First-principles data

TlCdInI2Br4 (C2) / HSE06 / volume: 38 Å³/atom
Hg$_3$ZnTe$_4$ (R3m, no. 160) / Stillinger-Weber (force field) / volume: 32 Å³/atom
Al$_2$InScN$_4$ (P-4m2, no. 115), +2.4% equibiaxial strain in (001) / vdW-DF-cx / computed band gap: 2.0 eV
Cu$_2$NiCo$_2$La (Cccm, no. 66) / HSE06 / spin polarisation near the Fermi level: 15.31 % / largest spin moment on one atom: 1.885 μB